Simulation summary

amorphous Si3N4 film surface with NH2 and NH site densities of 4.3 and 4.3 nm⁻², respectively, reaction N-H* + MoCp2H2 → N-MoH2(C5H5)* + CpH (MoCp2H2 = bis(cyclopentadienyl)dihydridomolybdenum), supercell area of 1.16 nm²; r²SCAN+rVV10 (remark: its edge-sharing tetrahedra may be unusually reactive; one patch of a glass that a learned potential made; the slab has a lower form); Mo–N bond length of the newly formed bond in the product 1.91 Å